Crystal, Space group, Theory, Result
LiAc4Ti3O12, "P-1, #2", r2SCAN+U shifted to the HSE06 gap, zero-frequency electronic refractive index 2.27; high-frequency dielectric constant 5.14; n at 589 nm 2.37; birefringence Δn at long wavelengths 0.122; optical anisotropy Δn (589 nm) 0.884; energy at which direct absorption first reaches 1 per micrometre 1.87 eV
Zr2NiZn16, R3m, r²SCAN, electric field gradient V_zz at Ni -1.46 ×10²¹ V/m²; EFG asymmetry parameter η at the Ni site 0.00; absolute value of the nuclear quadrupole coupling constant of nickel 5.72 MHz; highest NQR transition frequency for Ni 2.86 MHz